formula & case & functional & remark & C 1s binding energy (referenced to the vacuum level of the adsorbate-free surface, calibrated to one measured line) [eV] \\
\hline
bare β-Si$_3$N$_4$ (0001) surface & C atom (bonded to O and W; one of 3 alike) of intact adsorbed W(CO)6, coverage 0.67 per nm² & PBEsol ΔSCF on r2SCAN+rVV10 geometries & its lab check passed, but had no case like this; the surface is metastable, as it has a lower form & 290.30 \\